Calculated properties

a triply Si-backbonded Si dangling-bond defect with additional F close to where Al2O3 meets the (001) face of silicon (0.9 Å inside the Si from interface 1, where its top (001) surface meets Al2O3) was studied in HISS (remark: one site in one model; the site was built around H, so may be tight; a lower structure may be missing; the passivant also bonds to other atoms; not checked against measurements), where its energy change on passivation, with atoms exchanged with F2 molecules and the Fermi level at the centre of the silicon band gap (negative if energy is released) equals -4.76 eV and its reaction energy for passivation by HF with release of 1/2 H2 (E_F at Si mid-gap, negative = exothermic) equals -1.72 eV. interstitially incorporated Cu in amorphous Zn2SiO4 (q = -1, ensemble mean over amorphous models, lowest-energy site in each) was studied in r2SCAN meta-GGA (remark: this method missed its lab check; a learned potential made the glass), where its distance between Cu and the closest atom equals 1.92 Å. Within harmonic transition-state theory on r2SCAN+rVV10//rev-vdW-DF2, RuOF4_ads + Si(CH3)3_ads → RuOF3_ads + SiF(CH3)3_ads over Ru(0001) (remark: the same calculation in rev-vdW-DF2 missed its lab check on barriers; no saddle, as the path falls straight to the products; further bonds break past the saddle) is found to have a log10 of the forward reaction rate per site in s⁻¹ at unit coverages and 200 °C of 10.1, a log10 of the forward reaction rate per site in s⁻¹ at unit coverages and 300 °C of 10.6, a log10 of the forward reaction rate per site in s⁻¹ at unit coverages and 400 °C of 11.0 and a log10(k_rev/s⁻¹) at 300 °C, per site at unit coverages of 4.2. Within r2SCAN+rVV10, Si2Cl6 on Ir(111) precovered with 0.25 ML O in fcc sites, (2×2) cell (not dissociated, surface concentration 0.98E14 cm-2) (remark: at best metastable, as a reacted form is lower in r2SCAN+rVV10) is found to have a net charge of the adsorbed species by Bader partitioning of 0.06 e and a change in surface work function due to the adsorbate of -0.46 eV. Within r2SCAN meta-GGA, Si solute atom in the Σ9 (114)/[1-10] symmetric tilt GB of face-centred cubic Rh (on a Rh site at a distance of 1.7 Å from the grain boundary plane, 1 solute atom per 1.23 nm² of boundary) (remark: this method missed its lab check) is found to have a segregation energy ΔE_seg from a bulk Rh substitutional site (negative if bound) of -0.31 eV. Within transition-state theory on rev-vdW-DF2//r2SCAN+rVV10, the reaction O-H* + MoCl5 → O-MoCl4* + HCl at a full inhibitor layer of (tert-butyl)(dimethylamino)dimethylsilane (bound by SiMe2(tBu)(NMe2) + H* → SiC6H15* + C2H7N; 2.1 per nm²) on amorphous SiO2 with 4.1 OH per nm² (1.45 nm² cell, gas at 10 Pa) (remark: not checked against measurements; one patch of a glass that a learned potential made; the slab has a lower form; with estimated vibrations) is found to have an Arrhenius activation energy for reaction from the adsorbed state (400 °C) of 1.43 eV, a log10 of the surface reaction rate constant relative to the adsorbed state, k in s⁻¹, T = 400 °C of 0.6, a log k_b (base 10, backward reaction, s⁻¹) at 400 °C of 8.2 and a log10 of the reaction probability per surface collision at 400 °C of -12.1. A substitutional Os impurity in cubic diamond (carbon) (charge-state-specific ground-state geometry) was studied in r2SCAN meta-GGA (remark: one charge would lose its carrier to a band), where its (+/0) defect level above the top of the valence band equals -0.04 eV, its pressure coefficient of the energy separation from the VBM up to the (+1/0) level equals -1 meV/GPa and its pressure coefficient of the (+1/0) transition level relative to the conduction band, as depth below the CBM equals 6 meV/GPa. single Mn atom on freestanding 1H-WSe2 monolayer with two adjacent Se column vacancies (four Se atoms missing) was studied in RPBE on r2SCAN+rVV10 geometries (remark: the same calculation in r2SCAN+rVV10 missed its lab check), where its adsorption energy at the most stable site, relative to the isolated atom (positive = bound) equals 2.35 eV, its relative energy of the permeation transition state (reference: isolated atom) equals -1.23 eV, its energy at the global minimum site vs. adatom on the pristine sheet equals -2.44 eV and its energy at the top of the pass-through path measured from the adatom state on the pristine monolayer equals -1.32 eV. a single H trapped at an O vacancy in amorphous Ga–Zn–O with an Ga:Zn cation ratio of 5:1 (charge: 0, H–Ga bonds: 1.59 Å and 1.86 Å, nearest O to H: 2.35 Å) was studied in r2SCAN meta-GGA (remark: a learned potential made the glass), where its net Bader charge of H equals -0.47 e. the decomposition of surface-bound CH3C(CH)NC(CH3)(O)NC(CH2)CH2 to surface-bound CH3C(CH)NC(CH3)NC(CH2)CH2 and oxygen adatom on Cu(111) was studied in harmonic transition-state theory on RPBE//rev-vdW-DF2, where its log₁₀ of the forward rate constant k_f (s⁻¹) at 200 °C equals 9.5, its log₁₀ of the forward rate constant k_f (s⁻¹) at 300 °C equals 10.2, its log₁₀ of the forward rate constant k_f (s⁻¹) at 400 °C equals 10.6 and its log10(k_rev/s⁻¹) at 300 °C, per site at unit coverages equals 1.3. a 4-layer stack of MoS2 in AbA BcB AbA BcB stacking (sites lettered from the bottom, anions in capitals, doped by two symmetric gates, carriers at 300 K, atoms held fixed) was studied in r2SCAN+rVV10 (remark: not checked against measurements), where its fraction of carriers in layer 1 from the bottom at a hole density of 3×10¹³ cm⁻² equals 0.17, its fraction of carriers in layer 2 from the bottom at a hole density of 3×10¹³ cm⁻² equals 0.34, its fraction of carriers in layer 3 from the bottom at a hole density of 3×10¹³ cm⁻² equals 0.31, its fraction of carriers in layer 4 from the bottom at a hole density of 3×10¹³ cm⁻² equals 0.18, its fraction of carriers in layer 1 from the bottom at a hole density of 1×10¹³ cm⁻² equals 0.12 and its fraction of carriers in layer 2 from the bottom at a hole density of 1×10¹³ cm⁻² equals 0.40. the gas-phase reaction Hf(CH3O)3Cp + Si(OH)(CH3)(OSiH3)2 → Hf(OSi(CH3)(OSiH3)2)(CH3O)2Cp + CH3OH (second reactant: a molecular model of a silanol beside a methyl; surface modeled: a low-k organosilicate) was studied in PW6B95-D3(BJ)//ωB97X-D3(BJ) (remark: not checked against measurements), where its ΔH_rxn at 298 K equals -42.0 kJ mol⁻¹. the silver–tin neutral-atom pair in isolation (lowest-energy electronic solution found, vs. two non-interacting atoms) was studied in scalar-relativistic MP2 (remark: not checked against measurements), where its energy relative to the separated atoms at R = 0.9 Å equals 414.1 eV, its energy relative to the separated atoms at R = 1 Å equals 267.9 eV, its energy relative to the separated atoms at R = 1.1 Å equals 175.5 eV, its energy relative to the separated atoms at R = 1.2 Å equals 113.0 eV, its energy relative to the separated atoms at R = 1.3 Å equals 71.76 eV and its energy relative to the separated atoms at R = 1.4 Å equals 45.43 eV. A Ga atom (neighbours O at 1.89, 1.92, 1.95 and 2.01 Å; H at 1.67 Å; nearest metal Ga at 3.00 Å; 1.67 Å from the defect) at interstitial H (charge -1; as H on metal; nearest metals Ga at 1.7 Å, Zn at 1.8 Å, Zn at 2.6 Å, In at 3.0 Å and Ga at 3.1 Å) in InGaZnO4 quenched into the amorphous state at 270 K ps⁻¹ was studied in LAK ΔSCF on r2SCAN geometries (remark: not checked against measurements; a learned potential made the glass; usually not the lowest form at this charge; without the cell's charged background, about 0.2 eV higher per unit of positive charge), where its core-electron binding energy shift ΔCEBE of Ga 2p from the Ga mean in the defect-free film equals -0.20 eV. O_i at the Σ9(114)[1-10] STGB in bcc Mo (coverage of 1 O per 0.21 nm² of grain boundary, strained in tension perpendicular to the boundary at 0 K without Poisson contraction, 36-site bicrystal supercell with a smallest lateral dimension of 4.5 Å and boundaries separated by 14 Å) was studied in RPBE (remark: not checked against measurements; a rearranged structure's, as its atoms slid first; usually a few % past an instability), where its theoretical tensile strength from the maximum of the normal stress–strain curve equals 19.9 GPa. a Ga vacancy near the interface of Al2O3 on GaN(0001) (0.8 Å into the GaN from interface 1, the Ga face, (0001), of GaN against Al2O3, at a site bonded to 3 N + 1 O, Fermi level at the VBM of GaN, against α-Ga) was studied in r2SCAN meta-GGA (remark: one site in one model; a broken-symmetry spin state; not checked against measurements), where its E_form(q = 0) equals 7.23 eV. gaseous CoOI2 (name: diiodooxocobalt) was studied in CCSD(T)//ωB97X-D3(BJ) (remark: not checked against measurements; a ground state's spin is unsure; not a one-electron transition, so may not be a spectrum's first strong band; probably a little low, as the bonds to iodine come out too short), where its VEA equals 3.63 eV. Within HSE06 hybrid DFT, substitutional C on the O site in α-aluminum(III) oxide (R-3c) (charge 0, spin 1, about C2 symmetry, nucleus: O with 4 Al at 1.86 to 1.95 Å, 2.91 Å from the atom with the most spin, mean of 2 alike) is found to have an a_iso(¹⁷O) of -2.93 MHz, an axial component of the ¹⁷O hyperfine tensor, (A∥ − A_iso)/2 of -1.31 MHz, a ¹⁷O quadrupole coupling constant of 2.36 MHz, a quadrupole asymmetry parameter of 0.69, a spin density integrated over the atom's Voronoi cell of 0.013 electrons and an integrated s spin density inside the atomic PAW sphere of 0.001 electrons. Within PBEsol on rescaled r2SCAN geometries (VASP), Au interstitial at the (111) CTB in cubic germanium (Fd-3m) (in the q = +1 charge state) (remark: not checked against measurements; the reference site may not be converged) is found to have an E_seg at the most favorable fault site, negative for attraction to the fault of -0.108 eV. Pca2₁ ZrO2 ((111) film, biaxial in-plane strain of +1%) was studied in HSE06 on r2SCAN+rVV10 geometries (remark: not checked against measurements), where its computed VBM–CBM gap equals 5.50 eV. Within HSE06 hybrid DFT, monoclinic P21/c Hf0.5Zr0.5O2 doped with 6.25% Si on the cation sites (stress-free, Hf15Zr15Si2O64 SQS supercell, one configuration) (remark: not checked against measurements) is found to have a computed VBM–CBM gap (counting any defect levels) of 5.62 eV. cubic zirconium(III) nitride (Fm-3m) was studied in RPBE on rescaled r2SCAN geometries (remark: not checked against measurements), where its ballistic conductance per cross-sectional area of the bulk crystal for [110] transport at room temperature equals 1.11 ×10¹⁵ S/m². N_O in amorphous In-Zn oxide (In:Zn = 2:1) (n-type limit (E_F at the CBM), references ½N2 and ½O2) was studied in HSE06 hybrid DFT (remark: a learned potential made the glass; not checked against measurements, and a related check on crystals missed), where its root-mean-square deviation of the formation energy from its site average, charge +1 equals 0.47 eV and its root-mean-square deviation of the formation energy from its site average, charge -1 equals 0.36 eV. Within PBE0-D3(BJ)//ωB97X-D3(BJ), the gas-phase dissociative ionization e⁻ + SiPhF2 → SiF2 + Ph⁺ + 2 e⁻ (remark: not checked against measurements) is found to have a minimum energy thermochemically required for the reaction at 0 K of 10.56 eV.